DFT results

At the r2SCAN+rVV10 level, polar o-HfO2 with 6.25% of the cations replaced by Ti ((001) film at -1% biaxial strain, one quasi-random Hf30Ti2O64 cell, single domain, axis 1 the long one and 3 along the polarization as counted from fluorite) (remark: not checked against measurements) shows an elastic constant C11 of 437 GPa, an elastic constant C22 of 421 GPa, an elastic constant C33 of 420 GPa, an elastic constant C23 of 142 GPa, an elastic constant C13 of 126 GPa and an elastic constant C12 of 176 GPa.

According to hybrid DFT (HSE06), GaN (wurtzite), Ge content 18.8% of cation sites, compensating cation vacancies 6.25% of cation sites (stress-free, one quasi-random Ga36Ge9N48 cell, single domain) (remark: not checked against measurements) has an elastic constant C11 of 330 GPa, an elastic constant C12 of 116 GPa, an elastic constant C13 of 85 GPa, an elastic constant C33 of 355 GPa and an elastic constant C44 of 92 GPa.